DFT results

ZrVSi2O7 in C2 (FM) was studied in LDA, where its largest local magnetic moment (spin contribution) equals 2.431 μB.
Within AM05, the lead tin zinc telluride Pb3SnZn2Te6 in P3m1 is found to have a volume per atom of 29.8 Å^3/atom.
CdZn3S3Te in R3m was studied in PET-OMat-S (machine-learned potential), where its stiffness matrix element C44 equals 21.36 GPa, its VRH Poisson's ratio equals 0.306, its longitudinal wave velocity of the polycrystalline aggregate equals 4.381 km/s, its isotropic aggregate VS equals 2.317 km/s and its Debye temperature ΘD from the average sound velocity equals 267.9 K.
Within PET-OMat-S (machine-learned potential), intermetallic NiRu2Cu5 in Pmmm is found to have a heat of formation of 0.20 eV atom⁻¹.
Within HSE06, intermetallic Ti3In in P4/mmm is found to have a theoretical band gap of 0.00 eV.
Within TASK, the zirconium platinum sulfide ZrPtS4 in P2/m (+1% strain along [001], no Poisson relaxation) (remark: doubtful) is found to have a harmonic average of the effective mass of holes over crystal directions of 1.055 m_e.
Pb4SSe2Te in I-42m (in the Hg4SSe2Te lattice) was studied in r2SCAN, where its nearest-neighbor distance averaged over all atoms equals 2.635 Å and its average Pb-site bond length (4 nearest neighbors) equals 2.699 Å.
Zn2SnGeP4 in P1 was studied in r2SCAN, where its heat of formation equals -0.27 eV atom⁻¹.